Simulation summary

[DFT (r2SCAN)] AlBiAsO₆ (space group P3̄1c, No. 163): Fermi-level DOS including spin-orbit effects = 0.22 per eV per atom
[DFT (r2SCAN)] CaIr (space group P63/mmc): Fermi-level DOS including spin-orbit effects = 0.27 per eV per atom, atomization energy per atom with SOC = 4.65 eV per atom
[DFT (r2SCAN)] Y2Ni4Ge3Sb (space group P-4m2): Fermi-level DOS including spin-orbit effects = 0.49 per eV per atom
[DFT (r2SCAN)] PtY₄S₂ (space group Cmcm, No. 63): Fermi-level DOS including spin-orbit effects = 0.47 per eV per atom, atomization energy per atom with SOC = 5.62 eV per atom
[DFT (r2SCAN)] Sn₄PdBa (space group Cmcm, No. 63): Fermi-level DOS including spin-orbit effects = 0.46 per eV per atom
[DFT (r2SCAN)] AgCu₃Sr₂Sb₄ (space group P4̄m2, No. 115): Fermi-level DOS including spin-orbit effects = 0.32 per eV per atom
[DFT (r2SCAN)] Tb₉Sb₅O₅ (space group P4/n, No. 85): Fermi-level DOS including spin-orbit effects = 0.23 per eV per atom
[DFT (r2SCAN)] Au₄AgMg (space group C2/m, No. 12): Fermi-level DOS including spin-orbit effects = 0.27 per eV per atom
[DFT (r2SCAN)] Nb₃CTe₃ (space group P2₁/m, No. 11): Fermi-level DOS including spin-orbit effects = 0.37 per eV per atom
[DFT (r2SCAN)] PtRaH₃ (space group C2/c, No. 15): Fermi-level DOS including spin-orbit effects = 0.14 per eV per atom
[r2SCAN+rVV10] InGe₂SbTe₅ (space group P3m1, No. 156): Fermi-level DOS including spin-orbit effects = 0.32 per eV per atom
[DFT (r2SCAN)] Ga₃Pt₂IrLa₃ (space group P6̄2m, No. 189): Fermi-level DOS including spin-orbit effects = 0.54 per eV per atom
[r2SCAN+rVV10] UMnTl₂Se₄ (space group P2/m, No. 10): Fermi-level DOS including spin-orbit effects = 0.26 per eV per atom
[DFT (r2SCAN)] Ta₆ScC₃S₆ (space group C2/m, No. 12): Fermi-level DOS including spin-orbit effects = 0.24 per eV per atom, atomization energy per atom with SOC = 6.80 eV per atom
[DFT (r2SCAN)] ZnAuRuSc (space group Pmmm, No. 47): Fermi-level DOS including spin-orbit effects = 0.22 per eV per atom
[DFT (r2SCAN)] Y₄SnC₂Bi (space group P6̄m2, No. 187): Fermi-level DOS including spin-orbit effects = 0.39 per eV per atom
[DFT (r2SCAN)] La2PtCuAu (space group P21/m): Fermi-level DOS including spin-orbit effects = 0.62 per eV per atom
[DFT (r2SCAN)] ZrHf₃Ge₂ (space group Fmm2, No. 42): Fermi-level DOS including spin-orbit effects = 0.42 per eV per atom
[DFT (r2SCAN)] ScAg2Sb (space group P4/mmm): Fermi-level DOS including spin-orbit effects = 0.28 per eV per atom
[DFT (r2SCAN)] DyNiSb2 (space group P4/nmm): Fermi-level DOS including spin-orbit effects = 0.55 per eV per atom
[DFT (r2SCAN)] Al₈CoHf₂ (space group P4/mmm, No. 123): Fermi-level DOS including spin-orbit effects = 0.29 per eV per atom, atomization energy per atom with SOC = 4.56 eV per atom
[r2SCAN+rVV10] ReCsCl₆ (space group R3̄, No. 148): Fermi-level DOS including spin-orbit effects = 0.35 per eV per atom
[r2SCAN+rVV10] GaY₄Te₃ (space group Cmmm, No. 65): Fermi-level DOS including spin-orbit effects = 0.32 per eV per atom
[DFT (r2SCAN)] Ir₆NpU (space group P4/mmm, No. 123): Fermi-level DOS including spin-orbit effects = 0.61 per eV per atom